Simulation summary

HSE06 gives interstitial H near the interface of Al2O3 on As-terminated In0.5Ga0.5As(001) (1.3 Å into the In0.5Ga0.5As from interface 2, the lower As-terminated (001) face of In0.5Ga0.5As against Al2O3, bonded to 1 As at charge +1, bonded to 1 As at charge -1) (remark: one site in one model; one charge is only metastable; not converged with the cell's size; a charge may be bound only by the small cell; this method missed its lab check; includes rebonding) a trap energy E_T − E_v in In0.5Ga0.5As band-edge reference, vertical transition 0 → -1 of 0.97 eV, an E_relax after vertical transition (0 → -1) of 0.37 eV, a trap energy E_T − E_v in In0.5Ga0.5As band-edge reference, vertical transition -1 → 0 of 0.19 eV, an E_relax after vertical transition (-1 → 0) of 0.40 eV and a mass-weighted structural difference between the equilibrium geometries in charge states 0 and -1 of 8.1 amu^½ Å.